Calculated properties

single H2O inserted into amorphous In-Ga-Zn oxide (3:1:1 cation ratio) as an intact molecule or an OH pair, Fermi level at the conduction band minimum, against water vapour by HSE06 (relaxed in HSE06) (remark: a learned potential made the glass; not checked against measurements, and a related check on crystals missed; without dispersion) → standard deviation over sites beside voids of the formation energy (charge 0, as two hydroxyls) 0.25 eV, standard deviation over sites beside voids of the formation energy (charge 0, as a whole molecule) 0.28 eV
SrZn5 [Pnma, #62], relaxed using the r2SCAN functional, b the shortest axis and a the longest by r2SCAN + Boltzmann transport with a constant relaxation time (remark: this method missed its lab check on Hall coefficients for a constant mean free path; a component's sign depends on the scattering that is assumed) → ordinary RH at 295 K (H ∥ a, low-field limit, negative if electron-like) 1.13 ×10⁻¹⁰ m³/C, weak-field ordinary Hall coefficient at 295 K with the magnetic field along the b axis 0.009 ×10⁻¹⁰ m³/C, ordinary Hall resistivity per unit field ρH/B at 295 K for weak B along c (negative for electron-like conduction) -0.712 ×10⁻¹⁰ m³/C, directionally averaged low-field Hall coefficient R0 at T = 295 K 0.143 ×10⁻¹⁰ m³/C